First-principles data

| Formula | System | Method | Remark | Reverse activation barrier relative to the adsorbed products [eV] |
|---|---|---|---|---|
| a-SiO2 with 4.1 OH/nm² | etch step (*O)2Si(OH)2 + HF(g) + NH3(g) → (*O)SiF(OH)2 + *OH + NH3(g) (HF breaking the Si-O back bond, with NH3 as the proton's relay), site with one Si atom initially bonded to four O atoms (1.60, 1.63, 1.64, 1.64 Å), 1.45 nm² surface cell | r2SCAN+rVV10 | this method missed its lab check on barriers; a higher saddle may lie on the way; one patch of a glass that a learned potential made; one site of one small amorphous model; the saddle covers only a later part of the step; the saddle covers only part of the step; the surface is metastable, as it has a lower form | 0.08 |